ωB97M-V/SMD//B3LYP-D4 run on second transition state in the aqueous cleavage of the Sb-O bond of Sb(OH)2-OSb(OH)2 (a cluster model of the native oxide of a III-V compound of Sb) by OH⁻, 3 further explicit waters, etchant at 1 mol/L, associative path; at this point: Sb-O forms and Sb-O breaks finished: Sb-O Wiberg bond order (bond to the leaving group) = 0.03, intrinsic atomic orbital charge on the central Sb = 1.59 e, intrinsic atomic orbital charge on the leaving O = -1.06 e
ωB97M-V/SMD//B3LYP-D4 run on the first transition state in the aqueous cleavage of the Sb-O bond of Sb(OH)2-OSb(OH)2 (a cluster model of the native oxide of a III-V compound of Sb) by F⁻, 3 further explicit waters, etchant at 1 mol/L, associative path; at this point: Sb-F forms finished: Sb-O Wiberg bond order (bond to the leaving group) = 0.69, intrinsic atomic orbital charge on the central Sb = 1.59 e, intrinsic atomic orbital charge on the leaving O = -1.00 e, Sb-F Wiberg bond order (forming bond) = 0.05
ωB97M-V/SMD//B3LYP-D4 run on Sb(OH)2-OSb(OH)2 (solvent: water), before the bond indicated by the dash is attacked finished: Sb-O Wiberg bond order (bond to the leaving group) = 0.71, intrinsic atomic orbital charge on the central Sb = 1.59 e, intrinsic atomic orbital charge on the leaving O = -1.02 e, HOMO energy = -9.586 eV, LUMO energy (may be a diffuse state) = 0.542 eV
ωB97M-V/SMD//B3LYP-D4 run on second transition state in the aqueous cleavage of the Sb-O bond of Sb(OH)2-OSb(OH)2 (a cluster model of the native oxide of a III-V compound of Sb) by F⁻, 3 further explicit waters, etchant at 1 mol/L, associative path; at this point: 2 H transfers finished: Sb-O Wiberg bond order (bond to the leaving group) = 0.23, intrinsic atomic orbital charge on the central Sb = 1.62 e, intrinsic atomic orbital charge on the leaving O = -0.90 e
ωB97M-V/SMD//B3LYP-D4 run on first intermediate in the aqueous cleavage of the Sb-O bond of Sb(OH)2-OSb(OH)2 (a cluster model of the native oxide of a III-V compound of Sb) by HF2⁻, 3 further explicit waters, etchant at 1 mol/L, associative path; at this point: adduct finished: Sb-O Wiberg bond order (bond to the leaving group) = 0.62, intrinsic atomic orbital charge on the central Sb = 1.60 e, intrinsic atomic orbital charge on the leaving O = -0.94 e, Sb-F Wiberg bond order (new bond) = 0.18